Simulation summary

| formula | symmetry | functional | remark | result |
|---|---|---|---|---|
| Li5HF4 | R-3m | r²SCAN | - | directional harmonic mean hole mass ⟨1/m_h*⟩⁻¹ 1.559 mₑ |
| InGa3TeSe2S | Cm | r²SCAN+D3(BJ) | - | directional harmonic mean hole mass ⟨1/m_h*⟩⁻¹ 0.379 mₑ; maximum zone-centre vibrational frequency of the computational cell 307.8 cm⁻¹; alloy formation enthalpy from the Cm parent compounds In4TeSe2S and Ga4TeSe2S 8.641 meV atom⁻¹ |
| Ba3Ca3Bi2SbH3 | R32 | AM05 | - | directional harmonic mean hole mass ⟨1/m_h*⟩⁻¹ 0.760 mₑ; alloy formation enthalpy from the P-6m2 parent compounds BaCaBiH and BaCaSbH 0.491 meV atom⁻¹ |
| Pb4ZnS3Se2 | I4mm | TASK | - | directional harmonic mean hole mass ⟨1/m_h*⟩⁻¹ 0.672 mₑ |
| GaB3N4 | P-43m | mBEEF | - | directional harmonic mean hole mass ⟨1/m_h*⟩⁻¹ 0.643 mₑ; alloy formation enthalpy from the F-43m parent compounds BN and GaN 346.9 meV atom⁻¹ |
| HgB2C8N8 | P-3m1 | rVV10 | doubtful | directional harmonic mean hole mass ⟨1/m_h*⟩⁻¹ 3.646 mₑ |
| Cs2KNaOAt2 | Immm | LDA | doubtful | directional harmonic mean hole mass ⟨1/m_h*⟩⁻¹ 2.118 mₑ |
| CaIn2PbCl6 | R3 | GGA-PBEsol | - | directional harmonic mean hole mass ⟨1/m_h*⟩⁻¹ 2.690 mₑ; Hill-averaged shear modulus G_H 5.83 GPa; VRH-averaged elastic modulus E 16.01 GPa; C11 35.31 GPa; C12 25.13 GPa |
| RbMgAuSe2 | Cmme | GGA-PBEsol | doubtful | directional harmonic mean hole mass ⟨1/m_h*⟩⁻¹ 0.546 mₑ |
| MgCu2SiS2Te2 | C2 | r²SCAN+D3(BJ) | doubtful | directional harmonic mean hole mass ⟨1/m_h*⟩⁻¹ 0.534 mₑ |
| Cd2ZnSeTe2 | Cmc21 | HISS | - | directional harmonic mean hole mass ⟨1/m_h*⟩⁻¹ 0.312 mₑ |
| Cs2SnP2 | Ibam | r²SCAN+SOC | - | directional harmonic mean hole mass ⟨1/m_h*⟩⁻¹ 1.115 mₑ |
| Bi2ScAlO6 | R3 | LDA | doubtful | directional harmonic mean hole mass ⟨1/m_h*⟩⁻¹ 1.990 mₑ |
| CsRb2NbSe3Te | Cm | vdW-DF3-opt2 | - | directional harmonic mean hole mass ⟨1/m_h*⟩⁻¹ 2.783 mₑ |
| MgPb2SSe2 | P-3m1 | WC | - | directional harmonic mean hole mass ⟨1/m_h*⟩⁻¹ 0.177 mₑ |
| OsBiSb | Pmn21 | GGA-PBEsol | doubtful: the gap is so narrow that the bands may be inverted | directional harmonic mean hole mass ⟨1/m_h*⟩⁻¹ 0.388 mₑ |
| SbAsV2O8 | P2 | GGA-PBEsol | - | directional harmonic mean hole mass ⟨1/m_h*⟩⁻¹ 1.543 mₑ |
| MgSc2Se4 | I-42m | GAM | - | directional harmonic mean hole mass ⟨1/m_h*⟩⁻¹ 2.012 mₑ; Hill-averaged shear modulus G_H 9.93 GPa; VRH-averaged elastic modulus E 26.12 GPa; C11 31.87 GPa; C12 21.57 GPa |
| MgCd3S2Se2 | Pm | LDA | - | directional harmonic mean hole mass ⟨1/m_h*⟩⁻¹ 0.265 mₑ |
| Ba2LuAsO6 | Fm-3m | LDA | - | directional harmonic mean hole mass ⟨1/m_h*⟩⁻¹ 1.625 mₑ |
| InGaSe3 | P21/m | rVV10 | doubtful: the gap is so narrow that the bands may be inverted | directional harmonic mean hole mass ⟨1/m_h*⟩⁻¹ 0.570 mₑ |
| Mg2SnGeAs4 | I-4 | LDA | - | directional harmonic mean hole mass ⟨1/m_h*⟩⁻¹ 0.125 mₑ |
| LiAgCdSiSe3Te | P1 | GGA-PBEsol | - | directional harmonic mean hole mass ⟨1/m_h*⟩⁻¹ 0.821 mₑ; Hill-averaged shear modulus G_H 14.78 GPa; VRH-averaged elastic modulus E 39.65 GPa; maximum zone-centre vibrational frequency of the computational cell 410.4 cm⁻¹; alloy formation enthalpy from the Cm parent compounds Ag2CdSiSe3Te and Li2CdSiSe3Te -3.517 meV atom⁻¹; ν_VRH 0.342 |
| HgZn3Te3S | Cm | r²SCAN+D3(BJ) | - | directional harmonic mean hole mass ⟨1/m_h*⟩⁻¹ 0.257 mₑ; alloy formation enthalpy from the Cm parent compounds HgZn3S4 and HgZn3Te4 40.30 meV atom⁻¹ |